First-principles data

| formula | symmetry | theory | result |
|---|---|---|---|
| AgBiF4 | I4_1/amd | r2SCAN meta-GGA | formation enthalpy -2.1 eV per atom |
| Ac2O3 | P-3m1 | r²SCAN+rVV10 | computed band-gap energy 4.0 eV |